Computed values

Crystal, Case, Functional, Remark, Result
amorphous In-Ga-Zn oxide (In:Ga:Zn = 2:1:2), "O atom (bonded to 3 In; 1.47 Å from the defect) at interstitial H (charge +1; as a hydroxyl; nearest metals In at 2.6 Å, In at 2.7 Å, Ga at 2.7 Å, In at 2.8 Å and In at 3.0 Å)", LAK on r²SCAN geometries, such values missed their lab check; a learned potential made the glass, quadrupole coupling C_Q of ¹⁷O 2.40 MHz
amorphous In-Ga-Zn-O (In:Ga:Zn = 3:1:1), "O atom (bonded to 2 In, 1 Ga and 1 Zn; 3.18 Å from the defect) at an O vacancy holding two H (charge +2; as one H on metal and a hydroxyl; the missing O was bonded to 1 In and 2 Ga; nearest metals Ga at 1.9 Å, Ga at 2.2 Å, In at 2.8 Å, In at 3.4 Å and In at 3.5 Å)", r2SCAN, such values missed their lab check; a learned potential made the glass, quadrupole coupling C_Q of ¹⁷O 3.29 MHz; field-gradient asymmetry η 0.62